Calculated properties

hexagonal Al3As2Sb(10-10) slab (P6_3mc), 7.1 Å film by r2SCAN+rVV10 => electron affinity χ 3.83 eV
orthorhombic PbSbO2I (Cmcm) by HSE06 => average volume per atom 22.2 Å³ per atom
NbIr3 (Pm-3m), Sc substituting for Nb, 1 in 8 by r²SCAN => unit-cell parameter a 3.906 Å, mean dopant–neighbour distance over the 12 closest atoms 2.789 Å, relative variation of the volume per atom 0.149 %
1T-PdSe2, Sn substituting for Pd, 1 in 9 by PBEsol (remark: doubtful: it includes the strain energy of another functional's geometry) => substitution energy E_sub 0.32 eV